DFT results

formula & case & functional & calculated band gap [eV] \\
\hline
Mg2PtSi & (10-10) film, about 7 Å thick (on the ordered crystal's own axes) & AM05 & 0.00 \\